Computed values

Calculations on Co9CeSi4 in I4/mcm with DFT (r2SCAN) yield a plasma energy ħω_p of 1.96 eV, an rms band velocity at the Fermi level of 2.26 ×10⁵ m/s, a product of electrical resistivity ρ and carrier mean free path λ of 32.6 ×10⁻¹⁶ Ω m², a minimum plasma frequency of 1.87 eV, a maximum plasma frequency of 2.13 eV and an electrical resistivity times electron mean free path (ρ·λ) for transport along the best axis of 28.8 ×10⁻¹⁶ Ω m².
With DFT (r2SCAN), we obtain for tetragonal Na$_2$Bi$_5$AuO$_{11}$ in No. 127 an electronic band gap at the r2SCAN level without SOC of 1.32 eV.